First-principles data

- amine-functionalized monoclinic HfO2(001) bearing 3.8 bridging NH2 and 3.8 bridging OH groups per square nanometer, reaction N-H* + Ru(tmm)(CO)3 → N-Ru(CO)3(tmm·H)* (Ru(tmm)(CO)3 = tricarbonyl(trimethylenemethane)ruthenium), in-plane cell area 1.06 nm², pressure of the gas 10 Pa: transition-state theory on ωB97M-V//r²SCAN+rVV10 (remark: r2SCAN+rVV10 missed its lab check on sticking probabilities; a lower, reacted state exists; the product can fall back, so it assumes a further step that takes 1 s; the slab has a lower form; with estimated vibrations) base-10 logarithm of the per-site net rate in s⁻¹ at 150 °C, assuming no competing reactions -14.1, base-10 logarithm of the per-site net rate in s⁻¹ at 250 °C, assuming no competing reactions -13.8, base-10 logarithm of the per-site net rate in s⁻¹ at 350 °C, assuming no competing reactions -13.7, base-10 logarithm of the per-site net rate in s⁻¹ at 450 °C, assuming no competing reactions -13.5